Calculated properties

compound; space group; case; functional; remark; result
hcp Ru(0001) / Ca-terminated CrB-type CaSi(010) junction; -; layers bottom-up, 6:2 surface cells, max. strain 2%, close-packed directions parallel; PBEsol + Landauer transport; "the same calculation in r2SCAN missed its lab check on sharp joins of pure metals; an idealized interface; may not be converged; sensitive to the cell, as the crystal has few channels; a lower structure may exist"; "specific resistance 7.91 fΩ m²; mean electron reflection probability (incident from the lower Ru) 94.7 %; mean electron reflection probability (incident from the upper CaSi) 46.9 %; Landauer conductance per area 0.08960 ×10¹⁵ S/m²"
N on O's site in amorphous InGaZnO4 of low density (5.24 g/cm³); -; at an O site originally bonded to Ga at 1.84 Å, Ga at 1.84 Å, Zn at 2.04 Å; DD-PBE0; "a learned potential made the glass; not checked against measurements, and a related check on crystals missed; a single hole may be bound too weakly; one site in one model"; "transition level below conduction band (+1/0) 1.72 eV; transition level below conduction band (0/-1) 0.97 eV; transition level above valence band (+1/0) 2.02 eV; transition level above valence band (0/-1) 2.77 eV"
Ge; -; complex of O at an interstitial site and O at an interstitial site, expt. lattice, q = 0, sym. Cs; HSE; -; "mean distance from O to 2 Ge neighbours (for the other of the defect's two O, 64-site cell, one k-point) 1.779 Å; mean distance from O to 2 Ge neighbours (for one of the defect's two O, 64-site cell, one k-point) 1.776 Å"
Ta; Im-3m; freestanding 3.98-nm-thick (110)-oriented thin film, 17-atomic-layer film with current flowing along [1-1-1] at 300 K; r²SCAN; not checked against measurements; "ballistic conductance per width (Fermi level shifted by -0.2 eV) 79.5 G₀/nm; ballistic conductance per width (Fermi level shifted by -0.1 eV) 76.8 G₀/nm; ballistic conductance per width (Fermi level shifted by +0.1 eV) 68.3 G₀/nm; ballistic conductance per width (Fermi level shifted by +0.2 eV) 65.0 G₀/nm"
Pca2₁ HfO2; -; biaxial strain +2% in the (011) film plane, domain-wall-free polarization switching through the t-phase; r²SCAN+rVV10; "this method missed its lab check; the tetragonal structure is distorted; real films switch at far lower fields"; "intrinsic coercive field from the path's steepest slope (forward) 15.3 MV/cm; intrinsic coercive field from the path's steepest slope (backward) 15.2 MV/cm"
second transition state of W-O bond breaking during aqueous etching of WO3 with H2SO4 (modeled by the WO2(OH)-OWO2OH cluster); -; "3 further explicit waters, etchant at 1 mol/L, its parts already together, a path on which the metal first binds the new group; at this point: W-O forms"; ωB97M-V/SMD//B3LYP-D4; -; "W-O Wiberg bond order (bond to the leaving group) 0.68; intrinsic atomic orbital charge on the central W 2.08 e; intrinsic atomic orbital charge on the leaving O -0.79 e; W-O Wiberg bond order (forming bond) 0.04"
intermediate in the aqueous cleavage of the Si-O bond of Si(OCH3)2(CH=CH2)-OCH3 by acid hydrolysis with H3O⁺; -; "3 further explicit waters, etchant at 1 mol/L, associative path; at this point: adduct"; ωB97M-V/SMD//B3LYP-D4; -; "Si-O Wiberg bond order (bond to the leaving group) 0.28; intrinsic atomic orbital charge on the central Si 1.75 e; intrinsic atomic orbital charge on the leaving O -0.55 e"
amorphous Al2O3 slab with an areal density of 7.2 OH per nm²; -; etch step *Al + *OH + HF(g) + HF(g) → *Al-F + HF(g) + H2O(g) (HF turning OH into H2O, with a second HF as the proton's relay), A = 1.11 nm² per surface cell; transition-state theory on RPBE//r²SCAN+rVV10; "not checked against measurements; one patch of a glass that a learned potential made; other bonds change too; the products lie above the transition state; the surface is metastable, as it has a lower form"; "log10 of the rate constant of crossing the barrier in s⁻¹ (from the adsorbed state, 25 °C) 5.5; log10 of the rate constant of crossing the barrier in s⁻¹ (from the adsorbed state, 250 °C) 8.6; log10 of the rate constant of crossing the barrier in s⁻¹ (from the adsorbed state, 600 °C) 10.3"
the reaction cyclo[C(CHC)CHCCHCHCH]* → cyclo[C(CHC)CCCHCHCH]* + H* on Ru(10-11); -; -; rev-vdW-DF2; this method missed its lab check; activation barrier from the adsorbed reactant 0.62 eV
gas-phase ion-pair formation e⁻ + CoCp(CO)(PH3) → CoCp(PH3)⁻ + CO⁺ + e⁻; -; -; B2GP-PLYP-D3(BJ)//ωB97X-D3(BJ); "not checked against measurements; the double hybrid and the other functionals disagree; spin-contaminated; an electronic state is unsure"; thermochemical threshold energy at 0 K 16.97 eV
Hf0.5Zr0.5O2:Ce (Pca2₁, Ce on 6.25% of cation sites); -; biaxially strained (+2%) (111) film, single Hf15Zr15Ce2O64 SQS, coherent polarization reversal by exchange of the polar and nonpolar spacer layers; GGA-PBEsol; "the same calculation in r2SCAN+rVV10 missed its lab check; another path to the same state is lower; real films switch at far lower fields"; "intrinsic coercive field from the path's steepest slope (forward) 13.2 MV/cm; intrinsic coercive field from the path's steepest slope (backward) 13.1 MV/cm"
clean (110) facet of W; -; reaction HfI4 → HfI3* + I*, in-plane cell area 1.13 nm², pressure of the gas 10 Pa; transition-state theory on rev-vdW-DF2//r²SCAN+rVV10; this method missed its lab check on sticking probabilities; "Arrhenius activation energy of the reaction from the adsorbed state (250 °C) 0.22 eV; log10 of the rate constant of the reaction from the adsorbed state in s⁻¹ (250 °C) 10.1; log10 of the forward rate per site in s⁻¹, ignoring the reverse reaction (250 °C) 3.9"